First-principles data

crystal & space group & case & functional & result \\
\hline
C$_{10}$H$_6$Te$_2$ & P-1, #2 & -2.4% equibiaxial strain in (001) & HSE06+D3 & longest distance from H to its first shell of neighbours 1.084 Å \\
C$_2$H$_7$ClN$_4$O$_5$ & P2$_1$/c, #14 & 2 GPa & r2SCAN+D3(BJ) & longest distance from H to its first shell of neighbours 1.023 Å; change in volume -7.508 % \\
C$_6$H$_2$Cl$_2$O$_4$ & P2$_1$/c, #14 & 1.5 GPa & r2SCAN+D3(BJ) & longest distance from H to its first shell of neighbours 0.994 Å; change in volume -7.206 % \\
C$_{28}$H$_{22}$O$_2$S$_4$ & P2$_1$/c, #14 & 1.5 GPa & r2SCAN+D3(BJ) & longest distance from H to its first shell of neighbours 1.089 Å \\
C$_{14}$H$_9$I & Pnma, #62 & 1.5 GPa & r2SCAN+D3(BJ) & longest distance from H to its first shell of neighbours 1.084 Å; change in volume -8.463 % \\
C$_{14}$H$_4$S$_{12}$ & P-1, #2 & -1% equibiaxial strain in (001) & r2SCAN+D3(BJ) & longest distance from H to its first shell of neighbours 1.084 Å; strain normal to the (001) plane 0.741 % \\
C6H6O4 & P21 & at 4 GPa & r2SCAN+D3(BJ) & longest distance from H to its first shell of neighbours 1.090 Å; change in volume -15.44 % \\
C$_{10}$H$_5$F$_5$Fe & P2$_1$/m, #11 & - & HSE06+D3 & longest distance from H to its first shell of neighbours 1.078 Å \\
C$_{24}$H$_{28}$N$_2$O$_4$ & C2/c, #15 & 3 GPa & r2SCAN+D3(BJ) & longest distance from H to its first shell of neighbours 1.090 Å; change in volume -13.87 % \\
C$_9$H$_5$N & P-1, #2 & 3 GPa & r2SCAN+D3(BJ) & longest distance from H to its first shell of neighbours 1.083 Å; change in volume -15.66 % \\
C$_7$H$_5$NO$_5$ & P-1, #2 & - & HSE06+D3 & longest distance from H to its first shell of neighbours 1.082 Å \\
C10H4Cl2N2S & P-1 & - & HSE06+D3 & longest distance from H to its first shell of neighbours 1.083 Å \\
C$_6$H$_{14}$N$_2$Te$_{10}$ & P-1, #2 & under uniaxial strain of -0.8% in the [100] direction & rVV10 & longest distance from H to its first shell of neighbours 1.742 Å; mean transverse strain 0.212 % \\
C8H18N2Te4 & C2/m & -0.75% biaxial strain in the (100) plane & r2SCAN+D3(BJ) & longest distance from H to its first shell of neighbours 1.096 Å \\